[DFT (r2SCAN)] glassy InGaZnO₄, O atom (bonded to 1 Ga and 3 Zn; 3.60 Å from the defect) at an O vacancy holding two H (charge 0; as two H on metals; the missing O was bonded to 1 Ga and 3 Zn; nearest metals Zn at 1.7 Å, Zn at 1.9 Å, Zn at 2.5 Å, Ga at 3.1 Å and In at 3.4 Å) (remark: not checked against measurements; a learned potential made the glass; with the core hole its sign may differ): O 1s BE shift (initial state only) vs. mean O BE of the defect-free film = 0.11 eV, O 1s binding energy shift in the initial-state approximation, relative to the same atom without the defect = -0.09 eV